First-principles data

Calculations on monazite-type calcium sulfate(021) surface (No. 14) with DFT-r2SCAN yield a γ_surf of 0.46 J/m^2.
With DFT-r2SCAN, we obtain for bismuth(III) sulfate (No. 15) a ΔEf of -1.47 eV/atom. When Bi2(SO4)3 (phase not stated) is measured, the formation enthalpy is -2544.3 kJ/mol, or -1.5512 eV/atom (298 K).
With DFT-r2SCAN, we obtain for a N interstitial in ScZr3O (No. 221) an interstitial nitrogen binding energy of 3.78 eV, a ΔV on adding one N atom of 4.3 Å^3 and a net cell magnetic moment change ΔM for one added N atom of 0.00 μ_B.
Calculations on rock-salt CaSe (Fm-3m) with r2SCAN+rVV10 yield a ΔEf of -2.34 eV/atom. Experiment gives it a formation enthalpy of -88 kcal/mol (298 K).